| formula | case | functional | mean Bader charge on Sn atoms [e] | mean Bader charge on Hf atoms [e] | mean Bader charge on O atoms [e] |
|---|---|---|---|---|---|
| polar orthorhombic (Pca21) HfO2 with Sn on 6.25% of the cation sites | clamped to the polar phase's (001) plane at +2% biaxial strain, in its own lowest orientation, one quasi-random Hf30Sn2O64 cell | r2SCAN+rVV10 | 2.58 | 2.73 | -1.36 |